First-principles data

Task: estimate the HSE06 on r2SCAN geometries result for a Zn atom (bonded to 3 O and 1 H; to 3 O without the defect; 1.66 Å from the defect) at interstitial H (charge -1; as H on metal; nearest metals Zn at 1.6 Å, Zn at 1.7 Å, Zn at 2.4 Å, Zn at 2.5 Å and In at 3.1 Å) in amorphous indium zinc oxide with an atomic In:Zn ratio of 1:5 (remark: such values missed their lab check; a learned potential made the glass; usually not the lowest form at this charge).
Answer: QCC C_Q for Zn-67 30.0 MHz